| crystal | system | functional | remark | core-level C 1s binding energy (from the vacuum level of the adsorbate-free surface, calibrated to one measured line) [eV] |
|---|---|---|---|---|
| SiO<sub>2</sub> (amorphous, 4.1 surface OH per nm²) | C atom (in a molecule with no bond to the surface; bonded to 2 O and C) of intact adsorbed acetic acid, θ = 0.69 nm⁻² | r²SCAN ΔSCF on r²SCAN+rVV10 geometries | its lab check passed, but had no case like this; one small patch, and a learned potential made the glass; the surface is metastable, as it has a lower form | 295.32 |